Calculated properties

Crystal  Space group  Method  Heat of formation [eV atom⁻¹]
CdZnSe2  Pna21  PBEsol  -0.61